bixbyite In2O3, substitutional S impurity at the O site, charge +3, spin 1/2, about C1 symmetry, nucleus: In with 4 O at 2.04 to 2.11 Å and 1 S at 2.51 Å, 2.51 Å from the atom with the most spin by HSE06 (remark: this charge is never the stable one; the isotropic part lacks core polarization) -> isotropic part of the ¹¹⁵In hyperfine interaction -99.4 MHz, anisotropic ¹¹⁵In hyperfine interaction constant b (A∥ = a + 2b) 14.6 MHz
InGaZnO4 in P2/m, substitutional P impurity at the O site, Ga and Zn ordered in rows, charge 0, spin 1/2, on the O site with 2 Ga and 2 Zn at a mean 2.03 Å, about Cs symmetry, nucleus: In with 6 O at 2.13 to 2.24 Å, 3.44 Å from the atom with the most spin by DD-PBE0 on HSE06 geometries (remark: this charge is never the stable one; the isotropic part lacks core polarization) -> isotropic part of the ¹¹⁵In hyperfine interaction -34.4 MHz, anisotropic ¹¹⁵In hyperfine interaction constant b (A∥ = a + 2b) -0.07 MHz